At the r2SCAN+rVV10 level, Ga-site Sn (SnGa) in C₂GaTa₄Zn (P6̄m2, #187) (1 in every 4 substituted) shows a density of states within about 0.4 eV of the Fermi energy of 0.367 states/eV per atom.
At the AM05 level, In-site Ga (GaIn) (next to 8 In and 4 Sn) in In₃Sn₄ (I4/mmm, #139) (1 in every 15 substituted) shows a density of states within about 0.4 eV of the Fermi energy of 0.489 states/eV per atom.
According to DFT-HSE06, Sc-site Nb (NbSc) in Ge₆Rh₇Sc₄ (Im3̄m, #229) (1 in every 8 substituted) has a density of states within about 0.4 eV of the Fermi energy of 0.314 states/eV per atom.
According to DFT-r2SCAN, In-site Sn (SnIn) (site 1 of 2) in Cu₂HfIn₂Ni₂Ti (P4̄m2, #115) (1 in every 8 substituted) has a density of states within about 0.4 eV of the Fermi energy of 0.408 states/eV per atom.